First-principles data

| crystal | case | method | remark | 0/-2 CTL referenced to the VBM of amorphous InGaZn4O7 [eV] | EC − Et (0/-2, a-InGaZn4O7) [eV] | 0/-2 CTL referenced to the VBM of amorphous HfO2 [eV] | EC − Et (0/-2, a-HfO2) [eV] |
|---|---|---|---|---|---|---|---|
| O_i near the a-HfO2/a-InGaZn4O7 interface | 5.1 Å into the amorphous InGaZn4O7 from interface 2, bonded to 2 Ga + 2 Zn at charge 0, bonded to 2 Ga + 2 Zn at charge -2 | hybrid DFT (HSE06) | one site in one model; the glass itself may hold the carrier; the defect moves or rebonds away from this site; this method missed its lab check | 1.73 | 0.74 | 1.76 | 3.79 |